Formula; Symmetry; Case; Method; Remark; Result
AgCo7; P4/mmm, tetragonal; -; rVV10+SOC; -; "electronic DOS in a window of about ±0.2 eV centered on the Fermi energy 1.180 states/eV per atom; largest local spin magnetic moment μ_spin 1.665 Bohr magnetons; maximum absolute site-resolved orbital moment m_orb 0.084 Bohr magnetons"
Rh2CuV; Fm-3m, cubic; on the lattice of Rh2CuPb; r²SCAN-L; doubtful: the average over energy may be far from the value at the Fermi level itself, and can even change the other way; electronic DOS in a window of about ±0.2 eV centered on the Fermi energy 0.601 states/eV per atom
Pt2Al3; I4/mmm; -; DFT-HSE06; -; electronic DOS in a window of about ±0.2 eV centered on the Fermi energy 0.198 states/eV per atom
PdPtH6; R-3; +0.8% biaxial strain in the (10-10) plane; DFT (LDA); -; "electronic DOS in a window of about ±0.2 eV centered on the Fermi energy 0.134 states/eV per atom; strain energy Es 0.077 meV atom⁻¹; average in-plane stress (σxx + σyy)/2 (tensile > 0) 0.415 GPa"
ZrCuSi2; P4/nmm, tetragonal; on the lattice of ZrCuGe2; DFT-r2SCAN; -; electronic DOS in a window of about ±0.2 eV centered on the Fermi energy 0.400 states/eV per atom
PdAu2Zn2; R-3m; -1% biaxial strain in the (0001) plane; DFT-HSE06; -; "electronic DOS in a window of about ±0.2 eV centered on the Fermi energy 0.171 states/eV per atom; strain energy Es 2.368 meV atom⁻¹; average in-plane stress (σxx + σyy)/2 (tensile > 0) -2.325 GPa"
HfPt2; I4/mmm; -; DFT-HSE06; -; "electronic DOS in a window of about ±0.2 eV centered on the Fermi energy 0.408 states/eV per atom; Fermi velocity averaged over the Fermi surface 5.134 10⁵ m/s"
Pd3Zn; Pmmm, orthorhombic; -; DFT-PBEsol; doubtful: the average over energy may be far from the value at the Fermi level itself, and can even change the other way; electronic DOS in a window of about ±0.2 eV centered on the Fermi energy 0.994 states/eV per atom
Ni2Ga2Ge; P-3m1; -; DFT-PBEsol; -; "electronic DOS in a window of about ±0.2 eV centered on the Fermi energy 0.262 states/eV per atom; Hill-averaged shear modulus GH 63.13 GPa; aggregate Young's modulus Y (VRH) 164.2 GPa; c11 208.5 GPa; c12 105.2 GPa; c13 85.81 GPa"
Ba2VO4; I4/mmm, tetragonal; +3% biaxial strain in the (100) plane; DFT-PBEsol; -; "electronic DOS in a window of about ±0.2 eV centered on the Fermi energy 0.418 states/eV per atom; spin polarisation of the electronic states near the Fermi level 84.18 %; largest local spin magnetic moment μ_spin 0.619 Bohr magnetons; strain energy Es 14.90 meV atom⁻¹; average in-plane stress (σxx + σyy)/2 (tensile > 0) 5.025 GPa"
Ti2Pd2InGa; P-6m2; -; SCAN; -; electronic DOS in a window of about ±0.2 eV centered on the Fermi energy 0.631 states/eV per atom
TiIrHgAl; F-43m, cubic; -; BLYP; -; "electronic DOS in a window of about ±0.2 eV centered on the Fermi energy 0.599 states/eV per atom; Fermi velocity averaged over the Fermi surface 2.707 10⁵ m/s"